GdSeF [P4/nmm, No. 129] was studied in GGA-PBEsol, where its bulk elastic modulus equals 98 GPa.

Within DFT-LDA, Sr2SeI2 [P-3m1, No. 164] is found to have a bulk elastic modulus of 21 GPa.

NbRuP [F-43m] was studied in DFT-LDA, where its bulk elastic modulus equals 226 GPa.

InGaAl2Sb4 [P-4m2, No. 115] was studied in GGA-PBEsol, where its bulk elastic modulus equals 50 GPa.

Within GGA-PBEsol, Sc3In2YN6 [P2/m, No. 10] is found to have a bulk elastic modulus of 190 GPa.

Within HSE, Ca2PdCu [Fm-3m, No. 225] is found to have a bulk elastic modulus of 44 GPa.

Within DFT-LDA, WRu2Si [P4/mmm, No. 123] is found to have a bulk elastic modulus of 325 GPa.

Ag2CdGeSe4 [I-4, No. 82] was studied in PET-MAD-S 1.6 (machine-learned potential), where its bulk elastic modulus equals 48 GPa.

Within CAM-B3LYP, NaHSe [P21/m] is found to have a bulk elastic modulus of 17 GPa.

Within SevenNet-0 (machine-learned potential), Co4MnNi3B4 [Amm2, No. 38] is found to have a bulk elastic modulus of 226 GPa.

RbNa2H3 [Immm] was studied in PET-MAD-S 1.6 (machine-learned potential), where its bulk elastic modulus equals 17 GPa.

Within GGA-PBEsol, ScCu2In3 [P6/mmm, No. 191] is found to have a bulk elastic modulus of 83 GPa.

Ra2LaAsO6 [Fm-3m, No. 225] was studied in PET-MAD-S 1.6 (machine-learned potential), where its bulk elastic modulus equals 127 GPa.

HgPbO3 [R3c, No. 161] was studied in GGA-PBEsol, where its bulk elastic modulus equals 124 GPa.

Within PET-MAD-S 1.6 (machine-learned potential), ScRhAgAu [Pmmm, No. 47] is found to have a bulk elastic modulus of 134 GPa.

Within HSE, InAl3As2Sb2 [R3m, No. 160] is found to have a bulk elastic modulus of 60 GPa.

Sc2InAlN4 [C2/m, No. 12] was studied in GGA-PBEsol, where its bulk elastic modulus equals 209 GPa.

TiRh2Ni [P4/mmm] was studied in SevenNet-l3i5 (machine-learned potential), where its bulk elastic modulus equals 210 GPa.

Ba4As [Pm-3m, No. 221] was studied in HSE, where its bulk elastic modulus equals 17 GPa.

Sb2OSe2 [C2/m, No. 12] was studied in MACE-MPA-0+D3(BJ) (machine-learned potential), where its bulk elastic modulus equals 26 GPa.

Within HSE, Ba8PdPtP2 [C2/m] is found to have a bulk elastic modulus of 14 GPa.

Within GGA-PBEsol, KCu3SSe [P3m1, No. 156] is found to have a bulk elastic modulus of 20 GPa.

Sr2NiCuAs2 [P-6m2, No. 187] was studied in GGA-PBEsol, where its bulk elastic modulus equals 71 GPa.

Within GFN1-xTB (tight binding), Ga2Al2As2PSb [P2, No. 3] is found to have a bulk elastic modulus of 64 GPa.